DFT results

| formula | symmetry | case | theory | remark | formation energy [eV atom⁻¹] | experiment |
|---|---|---|---|---|---|---|
| monoclinic Cd2Zn2Mg2S4TeSe | Cm, #8 | superlattice with 1/1 periodicity | WC | doubtful: it includes the strain energy of another functional's geometry | -0.88 | - |
| CdSiP2 | I-42d | - | DFT (PBEsol) | - | -0.20 | formation enthalpy -108.8 kJ/mol |
| orthorhombic Pt3Ti2 | Cmcm, #63 | - | vdW-DF-cx | doubtful: it includes the strain energy of another functional's geometry | -0.93 | - |
| orthorhombic Ir5Ti | Cmmm, #65 | - | DFT (PBEsol) | - | -0.45 | - |
| trigonal AuPtAg4 | P-3m1, #164 | superlattice with 1/1 periodicity | DFT-LDA | - | -0.03 | - |
| cubic Co2Al | Fd-3m, #227 | - | RPA@PBEsol | doubtful: it includes the strain energy of another functional's geometry | -0.08 | - |
| Rb2Al2AsP | P2/c | 2 + 2 superlattice | DFT (r2SCAN) | - | -0.58 | - |
| Ba3SrCa4Sn2Si2 | Pm | 1 + 1 superlattice | DFT (r2SCAN) | - | -0.67 | - |